DFT results

Compound; Symmetry; Theory; Remark; Calculated Eg^dir [eV]
monoclinic Y2TbRb3S6; C2/m; HSE06 hybrid DFT; 4f levels left out; 3.63